Calculated properties

Q: What does DFT (r2SCAN) give for Ga$_{2}$Ir$_{2}$Fe$_{2}$TiZr (No. 115) (P$\bar{4}$m2-type order, 67% pairs of dissimilar atoms)?
A: The density of states within about 0.4 eV of the Fermi level is 0.216 states/eV per atom and the energy relative to the P-4m2 order with 100% unlike pairs is 80.81 meV/atom.

Task: estimate the optB88-vdW result for CuRuMg$_{2}$ (No. 123) (under biaxial strain of +3% in the (110) plane).
Answer: computed band gap 0.0 eV

Task: estimate the r2SCAN+D3(BJ) result for CBr$_{4}$N$_{2}$S$_{3}$ (No. 33) (at 1 gigapascals) (remark: doubtful: two programs disagree under rVV10).
Answer: electron effective mass 5.01 electron masses

Task: estimate the hybrid DFT (HSE06) result for RhCrMo$_{2}$N (No. 123) (remark: doubtful).
Answer: density of states within about 0.2 eV of the Fermi level 0.469 states/eV per atom, spin polarisation near the Fermi level -9.53 % and largest spin moment on one atom 2.785 μB